## wurtzite GaN (P63mc), Tc on Ga's site, charge +2, spin 1, about C3v symmetry, nucleus: Ga with 4 N at 1.93 to 2.03 Å, 3.26 Å from the atom with the most spin, mean of 3 alike
HSE06 hybrid DFT results
⁶⁹Ga quadrupole coupling constant: 27.1 MHz
ηQ: 0.03
site spin magnetisation (Voronoi-cell integration): 0.011 electrons
Ns↑ − Ns↓ in the atom's PAW sphere: 0.002 electrons
p-projected spin magnetization within the atom's PAW sphere: 0.008 electrons
d-projected spin magnetization within the atom's PAW sphere: 0.002 electrons

## monoclinic HfO2 (P21/c), Sc on Hf's site next to interstitial Cu, charge +1, spin 1/2, about C1 symmetry
DD-PBE0 on HSE06 geometries results
total net spin on copper atoms: 0.63 electrons
total net spin on hafnium atoms: 0.00 electrons
total net spin on oxygen atoms: 0.38 electrons
total net spin on scandium atoms: -0.01 electrons

## Al(N(CH3)2)3 adsorbed on Al-terminated θ-CuAl2(001) precovered with 15.9 Al per nm², 1.83 nm² cell
r²SCAN+rVV10//rev-vdW-DF2 results
remark: the same calculation in rev-vdW-DF2 missed its lab check on clean surfaces; an adsorbed state may be short-lived
binding energy to the surface (negative if bound): -2.84 eV
adsorption energy relative to that on the clean surface (positive = destabilized): 0.08 eV

## diamond cubic Si (Fd-3m), Al on Si's site next to S on Si's site, net spin 0 μB at charge +1 and 1 μB at charge 0
HISS results
remark: such values missed their lab check
emission FWHM at 0 K for hole capture in charge state 0: 0.17 eV

## amorphous Ga₂O₃, Ga atom (neighbours O at 1.82, 1.83, 1.98, 2.01 and 2.22 Å; nearest metal Ga at 2.82 Å; 2.66 Å from the defect) at an O vacancy (charge +2; the missing O was bonded to 3 Ga; nearest metals Ga at 2.4 Å, Ga at 2.7 Å, Ga at 2.8 Å, Ga at 3.0 Å and Ga at 3.0 Å)
LAK on r²SCAN geometries results
remark: such values missed their lab check; a learned potential made the glass
⁷¹Ga quadrupolar coupling constant C_Q: -34.8 MHz
asymmetry parameter η of the electric field gradient tensor: 0.63

## amorphous In-Ga-Zn oxide (In:Ga:Zn = 1:1:4), Zn atom (bonded to 4 O; 2.81 Å from the defect) at an O vacancy holding one H (charge +1; as H on metal; the missing O was bonded to 1 In and 2 Zn; nearest metals Zn at 1.7 Å, Zn at 1.7 Å, Zn at 2.8 Å, In at 3.0 Å and In at 3.3 Å)
LAK on r²SCAN geometries results
remark: such values missed their lab check; a learned potential made the glass; includes a lasting rearrangement of the glass
C_Q (e²qQ/h) of ⁶⁷Zn: -17.6 MHz

## a-SiBCN (8 at.% H, Si₂₈B₂₄N₅₄C₈H₁₀ supercell), reaction Si-N + CH3OH → Si-OCH3 + H-N of one molecule with one Si-N bond, at one 1.78 Å bond picked as typical, with the attacked Si bonded to 4 N, and the leaving N to 3 Si at angles of 111° and 122° to the bond
r²SCAN+rVV10 results
remark: the glass is a bond-switching model; other bonds change too; this glass's gap and easiest reactions may be those of defects
zero-point energy (ZPE) contribution to the transition state energy, referenced to the isolated molecule and the empty glass: 0.03 eV

## wet-etch step in which aqueous HF₂⁻ breaks the Si-O bond of the SiO₂ cluster model Si(OH)₂F-OSi(OH)₃, no further explicit waters, etchant at 1 mol/L, associative path
LC-ωPBE-D3(BJ)/SMD//B3LYP-D4 results
remark: this method missed its lab check; with so few waters the separated reactants lie too high, so the etchant seems too reactive
Gibbs free energy of the reactant complex relative to the separated reactants at 25 °C: -8.7 kJ/mol
ΔG‡(TS1) vs. separated reactants (Si–F formation, 25 °C): 12.8 kJ/mol
ΔG of the adduct intermediate with respect to the separate reactants at 25 °C: -5.7 kJ/mol
Gibbs free energy of TS2 (Si–O bond cleavage with H transfer) relative to the separated reactants at 25 °C: 31.3 kJ/mol
Gibbs energy ΔG of the post-reactive complex relative to the reactants at infinite separation (25 °C): -23.1 kJ/mol